{"formula": "zinc-blende GaAs", "case": "substitutional Sn on the Ga site complexed with a vacant As site, charge +1, spin 1/2, about Cs symmetry", "xc": "r2SCAN on HSE06 geometries", "remark": "this charge is never the stable one", "spin population summed over all As atoms [electrons]": 0.36, "spin population summed over all Ga atoms [electrons]": 0.55, "spin population summed over all Sn atoms [electrons]": 0.08}